{"formula": "hexagonal V2WTa3C6", "sg": "P-6", "xc": "r²SCAN", "DOS within ~0.4 eV of EF [states/eV per atom]": 0.434}
{"formula": "orthorhombic In2NAs", "sg": "Pmc2_1", "xc": "RPBE", "DOS within ~0.4 eV of EF [states/eV per atom]": 0.072}
{"formula": "orthorhombic Nb2Si3C5", "sg": "Imm2", "case": "substitutional B on the C site (site 3 of 3), 20% B substitution", "xc": "r²SCAN", "DOS within ~0.4 eV of EF [states/eV per atom]": 0.346}
{"formula": "triclinic SnSi3", "sg": "P1", "xc": "GGA-PBEsol", "DOS within ~0.4 eV of EF [states/eV per atom]": 0.149}
{"formula": "orthorhombic Pd2SiGe", "sg": "Pmc2_1", "xc": "GGA-PBE", "DOS within ~0.4 eV of EF [states/eV per atom]": 0.268}
{"formula": "Al2AsI", "sg": "Cm", "xc": "LDA", "DOS within ~0.4 eV of EF [states/eV per atom]": 0.143}
{"formula": "cubic HfZr3C4", "sg": "Pm-3m", "xc": "r2SCAN+SOC", "DOS within ~0.4 eV of EF [states/eV per atom]": 0.130}
{"formula": "theta-TaN", "sg": "P-6m2", "xc": "LDA", "DOS within ~0.4 eV of EF [states/eV per atom]": 0.061}
{"formula": "tetragonal ThRhSi3", "sg": "I4mm", "case": "substitutional Al on the Si site (4-fold site), substitution level 1/15", "xc": "GGA-PBEsol", "DOS within ~0.4 eV of EF [states/eV per atom]": 0.384}
{"formula": "Ti2S3Se", "sg": "P3m1", "xc": "GFN1-xTB (tight binding)", "remark": "doubtful: it relaxed to a cell whose proportions differ from the given one's by over 8%", "DOS within ~0.4 eV of EF [states/eV per atom]": 0.773}
{"formula": "BaCu3O4", "sg": "Cmmm", "case": "neutral Cu vacancy (site 1 of 2), 32-atom cell", "xc": "WC", "DOS within ~0.4 eV of EF [states/eV per atom]": 0.340}
{"formula": "rhombohedral Cu2SeBr", "sg": "R3m", "case": "substitutional Cl on the Br site, 25% Cl substitution", "xc": "r2SCAN+rVV10", "DOS within ~0.4 eV of EF [states/eV per atom]": 0.535}
{"formula": "tetragonal Tl2CrMnCl6", "sg": "P4/mmm", "xc": "GGA-PBEsol", "DOS within ~0.4 eV of EF [states/eV per atom]": 0.119, "spin polarization near EF [%]": 64.19, "maximum local spin moment [μ_B]": 4.340}
{"formula": "trigonal SnSTe", "sg": "P3m1", "xc": "PBE+D3(BJ)", "DOS within ~0.4 eV of EF [states/eV per atom]": 0.387}
{"formula": "tetragonal Y2BiO2", "sg": "I4/mmm", "case": "biaxially strained by -0.75% in the ordered crystal's own (001) plane", "xc": "GGA-PBE", "DOS within ~0.4 eV of EF [states/eV per atom]": 0.115}
{"formula": "trigonal TaTi2Si3C6", "sg": "P3m1", "xc": "GGA-PBE", "remark": "doubtful", "DOS within ~0.4 eV of EF [states/eV per atom]": 0.182}
{"formula": "beta-AgMgSb", "sg": "P4/nmm", "case": "substitutional Bi on the Sb site, substitution level 1/8", "xc": "GGA-PBE", "DOS within ~0.4 eV of EF [states/eV per atom]": 0.319}
{"formula": "cubic FeTi", "sg": "Pm-3m", "xc": "GGA-PBEsol", "DOS within ~0.4 eV of EF [states/eV per atom]": 0.394}
{"formula": "hexagonal InMnO3", "sg": "P6_3/mmc", "case": "neutral vacant Mn site, periodic cell with 30 atoms", "xc": "r²SCAN", "remark": "not the ground state", "DOS within ~0.4 eV of EF [states/eV per atom]": 0.081, "spin polarization near EF [%]": 99.95, "net magnetic moment of the simulation cell (spin only) [μ_B]": 17, "maximum local spin moment [μ_B]": 3.511}
{"formula": "FeCoB2", "sg": "I-4m2", "case": "Cu substituting for Co, 25% Cu", "xc": "PW91", "DOS within ~0.4 eV of EF [states/eV per atom]": 0.552, "spin polarization near EF [%]": -36.07, "net magnetic moment of the simulation cell (spin only) [μ_B]": 4.334, "maximum local spin moment [μ_B]": 1.148}
{"formula": "tetragonal NbCo2Al", "sg": "P4/mmm", "case": "neutral vacant Nb site, periodic cell with 32 atoms", "xc": "GGA-PBEsol", "DOS within ~0.4 eV of EF [states/eV per atom]": 0.736}
{"formula": "trigonal In2AlN2P", "sg": "P3m1", "xc": "AM05", "DOS within ~0.4 eV of EF [states/eV per atom]": 0.070}
{"formula": "tetragonal Pd2InSb", "sg": "P4/mmm", "case": "neutral Pd-on-In antisite defect, periodic cell with 32 atoms", "xc": "GGA-PBE", "DOS within ~0.4 eV of EF [states/eV per atom]": 0.411}
{"formula": "tetragonal Hf2CN", "sg": "P4/mmm", "case": "substitutional Cl on the N site, substitution level 1/8", "xc": "r²SCAN", "DOS within ~0.4 eV of EF [states/eV per atom]": 0.217}
{"formula": "tetragonal HgBa2CuO4", "sg": "P4/mmm", "case": "substitutional Sb on the Hg site, substitution level 1/4", "xc": "GGA-PBEsol", "remark": "doubtful", "DOS within ~0.4 eV of EF [states/eV per atom]": 0.173}
{"formula": "tetragonal Pb2TiNbO6", "sg": "P4/mmm", "xc": "GGA-PBE", "DOS within ~0.4 eV of EF [states/eV per atom]": 0.243}
{"formula": "orthorhombic Sr2Ba2IrRhO8", "sg": "Amm2", "xc": "SCAN", "DOS within ~0.4 eV of EF [states/eV per atom]": 0.308, "spin polarization near EF [%]": -51.81, "maximum local spin moment [μ_B]": 0.867}
{"formula": "Ni2Si", "sg": "Pnma", "case": "Al substituting for Si, 25% Al", "xc": "GGA-PBEsol", "DOS within ~0.4 eV of EF [states/eV per atom]": 0.440}
{"formula": "GeSiCSn", "sg": "R3m", "xc": "GGA-PBEsol", "DOS within ~0.4 eV of EF [states/eV per atom]": 0.056}
{"formula": "SrPdPtAs2", "sg": "Cmme", "case": "Zn substituting for Pt, 1 in 6", "xc": "SCAN", "DOS within ~0.4 eV of EF [states/eV per atom]": 0.415}
{"formula": "monoclinic Pb2Si4C3Ge3", "sg": "Cm", "xc": "GGA-PBEsol", "DOS within ~0.4 eV of EF [states/eV per atom]": 0.188}
{"formula": "tetragonal Co3NiSi8", "sg": "I4/mmm", "case": "substitutional Cu on the Ni site, substitution level 1/4", "xc": "GGA-PBEsol", "DOS within ~0.4 eV of EF [states/eV per atom]": 0.250}